With PBEsol, we obtain for calcite-type gallium borate (+1.6% uniaxial deformation along [0001], cell otherwise fixed) an energy relative to the unstrained cell of 1.659 meV/atom and a uniaxial stress, positive in tension of 4.225 GPa.
Calculations on tetragonal KMgTlF4 (I4mm) with SevenNet-l3i5 (machine-learned potential) yield an elastic constant C44 of 11.71 GPa, a Poisson's ratio (Hill average) of 0.291, a longitudinal speed of sound in a polycrystal of 3.561 km/s, a transverse speed of sound in a polycrystal of 1.932 km/s and an elastic Debye temperature of 252.9 K.
With DD-RSH-CAM, we obtain for rhombohedral Mg5SSe4 (R3m) a computed smallest direct gap of 4.466 eV.
Calculations on tetragonal Rh3Zn2In (P4/mmm) with r2SCAN+D3(BJ) yield a density of states within about 0.2 eV of the Fermi level of 0.366 states/eV per atom.